## slab model of the tetragonal Hf0.5Zr0.5O2 (110) surface (P42/nmc, free-standing, 6 cation layers), indexed on a 3.6 × 3.6 × 5.2 Å cell, Hf and Zr in alternate planes, with 4 H2O taken up on each face per 26 Å² cell
LDA on r2SCAN+rVV10 geometries results
remark: the same calculation in r2SCAN+rVV10 missed its lab check; the bare film is only metastable
ΔE per adsorbed H2O with respect to the clean film (negative when adsorption is favored): -1.669 eV

## isolated slab with 8 metal-atom layers built from bulk ferroelectric Pca21 ZrO2 in the (011) orientation, polar axis c, with 2 H2O taken up on each face and 1 × (H⁺ taken off on the positive face and H⁺ added on the negative face) per 38 Å² cell
PBEsol on r2SCAN+rVV10 geometries results
remark: not checked against measurements; the bare film is only metastable
H2O adsorption energy per cell relative to the bare film (negative = favorable): -6.445 eV